Within r²SCAN+rVV10, Tb(10-10) covered by Ti3AlC(100) is found to have a work of separation W_sep of 2.54 J m⁻², a shortest film–substrate distance of 2.45 Å and a junction contact potential of 1.02 eV.
ZrRu(110) covered by NdCd(110) was studied in r²SCAN+rVV10, where its work of separation W_sep equals 2.78 J m⁻², its shortest film–substrate distance equals 2.84 Å and its junction contact potential equals -0.80 eV.